P-site-doped InP (F-43m) with 6.1×10²⁰ Ge atoms per cm³ (3.12% of that sublattice), neutral dopant repeated periodically, cell clamped at the dopant-free r2SCAN+rVV10 lattice, SO coupling ignored by TASK on r²SCAN geometries (remark: not checked against measurements) -> number of free holes per dopant 1
c-Si (Fd-3m) containing 1.5×10²¹ Al atoms per cm³ on lattice sites (3.12 at.%), periodic dopants in charge state q = 0, undoped lattice parameters from r2SCAN, w/o SOC by LAK on r²SCAN geometries (remark: not checked against measurements) -> number of free holes per dopant 1
boron-doped 4H-SiC (P6_3mc) containing 3.0×10²¹ cm⁻³ of substitutional B_Si (6.25% of that sublattice), neutral impurity under periodic boundary conditions, hexagonal-layer site surrounded by 4 C, site-symmetry group 3m, cell held at the undoped r2SCAN lattice, without spin-orbit coupling by TASK on r²SCAN geometries (remark: not checked against measurements; another form is close in energy, and other methods may prefer it) -> number of free holes per dopant 1
c-Si (Fd-3m) containing 1.5×10²¹ B atoms per cm³ on lattice sites (3.12 at.%), periodic dopants in charge state q = 0, undoped lattice parameters from r2SCAN, w/o SOC by TASK on r²SCAN geometries (remark: not checked against measurements) -> number of free holes per dopant 1
Fd-3m Ge_(1−x)Ga_x with x = 1.85% (8.1×10²⁰ substitutional Ga atoms per cm³), non-SOC calculation, ordered array of neutral impurities, host at its undoped r2SCAN lattice constants, conduction band edge defined at L by HSE06 on r²SCAN geometries (remark: not checked against measurements) -> number of free holes per dopant 1
Si3Ge (space group P-4m2) in which In replaces 6.25% of the Ge atoms (7.5×10²⁰ cm⁻³), ordered alloy, periodically repeated neutral dopants, lattice constants fixed at the undoped r2SCAN values, no SOC by HSE06 on r²SCAN geometries (remark: not checked against measurements) -> number of free holes per dopant 1, theoretical band gap of the undoped host 0.908 eV
2H-WS2 (space group P63/mmc) with N replacing 2.08% of the S atoms (7.7×10²⁰ cm⁻³), neutral dopants periodically arranged in the layered bulk, cell fixed to the undoped r2SCAN+rVV10 one, spin-orbit interaction omitted by r²SCAN on r²SCAN+rVV10 geometries (remark: not checked against measurements; one dopant per cell can't show mixed charge states) -> number of free holes per dopant 1
Si3Ge (space group P-4m2) in which Al replaces 3.12% of the Ge atoms (3.8×10²⁰ cm⁻³), ordered alloy, periodically repeated neutral dopants, lattice constants fixed at the undoped r2SCAN values, no SOC by LAK on r²SCAN geometries (remark: not checked against measurements) -> number of free holes per dopant 1
GaN (hexagonal, P63mc) with 6.25% Be occupancy on the Ga site (2.7×10²¹ cm⁻³), periodic dopants in charge state q = 0, undoped lattice parameters from r2SCAN, w/o SOC by TASK on r²SCAN geometries (remark: not checked against measurements) -> number of free holes per dopant 1
As-site-doped InAs (F-43m) with 6.6×10²⁰ Ge atoms per cm³ (3.7% of that sublattice), neutral dopant repeated periodically, cell clamped at the dopant-free r2SCAN+rVV10 lattice, SO coupling ignored by r²SCAN (remark: not checked against measurements) -> number of free holes per dopant 1
SiGe (F-43m) with B on 3.7% of the Ge sites (8.7×10²⁰ cm⁻³), ordered alloy, periodic array of neutral dopants, at the undoped r2SCAN lattice, no spin-orbit coupling by LAK on r²SCAN geometries (remark: not checked against measurements) -> number of free holes per dopant 1
Si3Ge (space group P-4m2) in which Ga replaces 1.04% of the Si atoms (3.8×10²⁰ cm⁻³), ordered alloy, periodic array of neutral dopants, site beside 2 Si and 2 Ge, at the undoped r2SCAN lattice, site symmetry mm2, no spin-orbit coupling by LAK on r²SCAN geometries (remark: not checked against measurements; another form is close in energy, and other methods may prefer it) -> number of free holes per dopant 1
SiGe (F-43m) with Ga on 0.926% of the Si sites (2.2×10²⁰ cm⁻³), ordered alloy, periodic array of neutral dopants, at the undoped r2SCAN lattice, no spin-orbit coupling by r²SCAN (remark: not checked against measurements) -> number of free holes per dopant 1
InAs (F-43m) with Mg on 3.12% of the In sites (5.6×10²⁰ cm⁻³), periodic array of neutral dopants, at the undoped r2SCAN+rVV10 lattice, no spin-orbit coupling by LAK on r²SCAN geometries (remark: not checked against measurements) -> number of free holes per dopant 1
2H-WS2 (space group P63/mmc) with Ta replacing 2% of the W atoms (3.7×10²⁰ cm⁻³), neutral dopants periodically arranged in the layered bulk, cell fixed to the undoped r2SCAN+rVV10 one, spin-orbit interaction omitted by LAK on r²SCAN+rVV10 geometries (remark: not checked against measurements) -> number of free holes per dopant 1
Ga-site-doped GaAs (F-43m) with 8.1×10²⁰ Be atoms per cm³ (3.7% of that sublattice), periodic dopants in charge state q = 0, undoped lattice parameters from r2SCAN, w/o SOC by r²SCAN (remark: not checked against measurements) -> number of free holes per dopant 1